According to r2SCAN+rVV10, LuNa₂O₄Sc [#12] has a formation energy per atom of -3.13 eV/atom.
According to r²SCAN, AlCaFeO₅Sr [#19] has a cell volume per atom of 12.6 Å³ per atom.
At the HSE level, NaS₇SiY₃ [#173] shows a calculated E_g^dir of 3.34 eV.
According to r2SCAN+rVV10, the (110) surface of LuTaOs2 [Fm-3m] has a surface energy of 2.84 J m⁻².
At the RPA, on RPBE's structures level, the Ag₄GaPt₄(0001) surface [#166] (sites: 1) (remark: relaxed again to a volume 8% larger than its try's) shows an E_ads(O) from the RPA of 1.65 eV, an OH adsorption energy (RPA) of 0.72 eV and a ΔE_O* − ΔE_OH* at the RPA level of 0.93 eV.
At the r²SCAN level, CaF₄₈Mg₇PbSi₇ [#146] shows a mass per unit volume of 3.37 g/cm³, a ΔE vs. competing phases of 18 meV per atom and an E_coh per atom of 4.92 eV/atom.
According to r²SCAN, B₂FeSc [#62] has a total magnetic moment per atom of 0.27 μB per atom.
At the r²SCAN level, AgPtRbS₃ [#11] shows a cell volume per atom of 23.4 Å³ per atom.
According to r²SCAN, Gd₂NaOs₅Si₅ [#129] has a bulk modulus B_0 of 111 GPa.
According to r2SCAN+rVV10, RbGe4Nb16Te16 [P4/m] has a Wulff-averaged surface energy of 0.18 J m⁻², a dominant facet family's share of the equilibrium crystal shape (ECS) area of 68 %, a flatness of the minimum-surface-energy crystal shape of 1, a Wulff shape elongation of 7.94, a sphericity Ψ of the equilibrium particle shape of 0.62 and an E_form (5 nm NP) of -0.558 eV/atom.
At the G0W0 with spin-orbit coupling level, Al₂As₄CdIn₂S₄Zn₃ [#1] shows a calculated energy band gap of 1.93 eV.
At the r²SCAN level, Ba₂HgTe₂ [#129] shows a cell volume per atom of 40.5 Å³ per atom.